{"compound": "rhombohedral cesium rubidium tin oxide (CsRbSn₂O₃)", "space_group": "#166", "system": "at 3 gigapascals", "method": "GGA-PBEsol", "remark": "doubtful: two programs disagree under PBEsol", "mean electronic relative permittivity": 5.698, "long-wavelength refractive index (mean over directions)": 2.387}
{"compound": "tetragonal rubidium potassium technetium oxide (Rb₂KTcO₄)", "space_group": "#82", "system": "at 10 gigapascals", "method": "HLE16", "remark": "doubtful", "mean electronic relative permittivity": 3.011, "long-wavelength refractive index (mean over directions)": 1.735}
{"compound": "MgTlBiCl6", "space_group": "P312", "method": "N12", "mean electronic relative permittivity": 3.277, "long-wavelength refractive index (mean over directions)": 1.810, "birefringence (extraordinary less ordinary index)": -0.074}
{"compound": "orthorhombic BaYAgS₂Te", "space_group": "#63", "method": "r²SCAN", "remark": "doubtful", "mean electronic relative permittivity": 6.077, "long-wavelength refractive index (mean over directions)": 2.465}
{"compound": "monoclinic Ba₂MgB₂S₆", "space_group": "#12", "method": "r²SCAN", "mean electronic relative permittivity": 4.685, "long-wavelength refractive index (mean over directions)": 2.164}
{"compound": "cubic barium thallium tantalum oxide (Ba₂TlTaO₆)", "space_group": "#225", "method": "GGA-PBEsol", "mean electronic relative permittivity": 5.307, "long-wavelength refractive index (mean over directions)": 2.304, "birefringence (extraordinary less ordinary index)": 0.000}
{"compound": "rhombohedral beryllium bismuth oxide (BeBiO₃)", "space_group": "#146", "method": "GGA-PBEsol", "remark": "doubtful", "mean electronic relative permittivity": 7.428, "long-wavelength refractive index (mean over directions)": 2.725}
{"compound": "orthorhombic MgZn₂STe₂", "space_group": "#44", "method": "GGA-PBEsol", "remark": "doubtful", "mean electronic relative permittivity": 7.195, "long-wavelength refractive index (mean over directions)": 2.682}
{"compound": "monoclinic barium cadmium calcium selenide (Ba₂CdCaSe₄)", "space_group": "#10", "system": "constrained to the Ba₂SrCaSe₄ lattice", "method": "GGA-PBEsol", "remark": "doubtful", "mean electronic relative permittivity": 6.861, "long-wavelength refractive index (mean over directions)": 2.619}
{"compound": "triclinic RbAlBr₅Cl", "space_group": "#1", "method": "GGA-PBEsol", "mean electronic relative permittivity": 2.933, "long-wavelength refractive index (mean over directions)": 1.713}
{"compound": "triclinic AsSe₂S₃F", "space_group": "#1", "method": "r2SCAN+D3(BJ)", "remark": "doubtful", "mean electronic relative permittivity": 5.721, "long-wavelength refractive index (mean over directions)": 2.392}
{"compound": "orthorhombic ordered Ga₀.₅Al₀.₅Te", "space_group": "#62", "method": "GGA-PBEsol", "remark": "doubtful", "mean electronic relative permittivity": 14.59, "mean lattice thermal conductivity at 300 K [W/(m K)]": 0.712, "mean lattice thermal conductivity at 300 K with a single isotope of each element [W/(m K)]": 0.714, "long-wavelength refractive index (mean over directions)": 3.820}